DFT results

| Compound | System | Functional | Remark | Mean reaction energy (from zero up to this coverage) [eV] |
|---|---|---|---|---|
| Ge(100) 2×1 with each dimer OH-capped on one atom and H-capped on the other, the OH-capped atoms all on the same side of the row, and 0.8 F per nm² substituted for OH | reaction OH(surface) + HF(g) → F(surface) + H2O(g), in-plane supercell area: 1.28 nm2 | r²SCAN+rVV10 | this method missed its lab check on metals | -0.29 |